Computed values

With r²SCAN, we obtain for hexagonal ordered Si<sub>0.5</sub>Ge<sub>0.5</sub> in P6<sub>3</sub>mc (-0.5% (10-10) biaxial strain) a lowest q = 0 optical phonon frequency ν<sub>opt</sub> (minus sign if imaginary) of 66.88 cm-1.
With GGA-PBEsol, we obtain for half-Heusler ScPdSb in F-43m a lowest q = 0 optical phonon frequency ν<sub>opt</sub> (minus sign if imaginary) of 173.5 cm-1.
Calculations on trigonal HfTi<sub>2</sub>SiC<sub>4</sub> in P3m1 (+1.6% (0001) biaxial strain) with r²SCAN yield a lowest q = 0 optical phonon frequency ν<sub>opt</sub> (minus sign if imaginary) of 85.22 cm-1.
With r²SCAN, we obtain for tetragonal Sc<sub>2</sub>RuPt in P4/mmm (+3% (100) biaxial strain) a lowest q = 0 optical phonon frequency ν<sub>opt</sub> (minus sign if imaginary) of 114.7 cm-1.